Calculated properties

formula & case & method & remark & favored defect charge state with the Fermi level at E_V of β-Ga2O3 [e] & favoured charge state q at E_F = E_CBM of β-Ga2O3 [e] \\
\hline
oxygen vacancy near the a-SiO2/β-Ga2O3(-201) interface & 6.1 Å into β-Ga2O3 from interface 2, site bonded to 4 Ga & TASK & one site in one model; shallow levels aren't counted & 2 & 0.00 \\
C on O's site near the interface of amorphous Al2O3 on β-Ga2O3(-201) & distance into β-Ga2O3 from interface 1: 0.8 Å & HSE06 & one site in one model; shallow levels aren't counted; the defect moves or rebonds away from this site; includes a wider rearrangement of the stack & 6 & -1 \\